Q: What does LDA on r2SCAN+rVV10 geometries give for an unsupported 6-cation-layer ZrO2 (101) slab cleaved from the tetragonal P42/nmc phase (indexed on a 3.6 × 3.6 × 5.2 Å cell, with 2 H2O taken up on each face, doped with 2 La for Zr and 1 O vacancy per 45 Å² cell, dopants in the outermost cation layer) (remark: not checked against measurements; includes a lasting rearrangement of the host; sensitive to the arrangement of H)?
A: The change in vacuum-level offset upon doping (face nearer the dopants minus far face) is -0.55 eV.